| compound | symmetry | system | functional | maximum directional lattice thermal conductivity at 300 K from the Boltzmann transport equation with r2SCAN [W/(m·K)] | average lattice thermal conductivity κ_L at 300 K without isotope scattering (Boltzmann transport equation, r2SCAN) [W/(m·K)] | four-phonon contribution to the total scattering rate of heat-carrying phonons at 300 K (BTE, r2SCAN) [%] | phonon mean free path at 50% cumulative lattice thermal conductivity at 300 K (BTE, r2SCAN) [nm] | r2SCAN phonon thermal conductivity in the a direction at 300 K from Boltzmann transport theory [W/(m·K)] | κ_L along b at 300 K (r2SCAN, phonon BTE) [W/(m·K)] |
|---|---|---|---|---|---|---|---|---|---|
| Rb2BaPb2UO9 | P-3c1 | temperature: 300 | r²SCAN | 3.08 | 3.01 | 9.8 | 17.6 | 2.92 | 2.92 |